Calculated properties

Q: What does transition-state theory on r2SCAN+rVV10 (no better than guessing on published processes) give for the initial uptake of RuO4 after the inhibitor thiophene (100 Pa; a full layer wherever it stays) on bare Ru(0001) versus methylated amorphous SiO2 (a model of SiOCH), with 2.8 Si-CH3 and 1.4 OH per nm² (precursor at 10 Pa) (remark: this method missed its lab check on sticking probabilities; first steps on ideal surfaces, not a film's selectivity; one patch of a glass that a learned potential made; the slab may have a lower form; this approach missed its lab check on selectivity; uptake on Ru(0001) may be too high; uptake on SiOCH may be too low)?
A: The log10 of the uptake rate ratio of Ru(0001) to SiOCH at 150 °C is 13.2, the log10 of the uptake rate ratio of Ru(0001) to SiOCH at 250 °C is 11.5 and the log10 of the uptake rate ratio of Ru(0001) to SiOCH at 350 °C is 10.2.